DFT results

formula, space group, functional, remark, E_form [eV atom⁻¹]
tetragonal Mg3Hg3Zn2O8 (magnesium mercury zinc oxide), P4mm, LDA, doubtful: it includes the strain energy of another functional's geometry, -1.47
monoclinic CaPbSn2Te4 (calcium lead tin telluride), P2/m, PET-OMAD-S (machine-learned potential), -, -0.63
tetragonal LaRh2PtB (lanthanum rhodium platinum boride), P4/mmm, RPA@r²SCAN, doubtful: it includes the strain energy of another functional's geometry, -0.72
rhombohedral ZnSc2O (zinc scandium oxide), R3m, r2SCAN, -, -1.63
tetragonal SrPdTe (strontium palladium telluride), I41md, rSCAN, doubtful: it includes the strain energy of another functional's geometry, -1.24
orthorhombic VMoIrCu intermetallic, Pmmm, LDA, -, -0.12
Ba2PtO4, Cmmm, SevenNet-l3i5 (machine-learned potential), -, -1.67
tetragonal AgHg2InSe4 (silver mercury indium selenide), I-42m, LDA, -, -0.29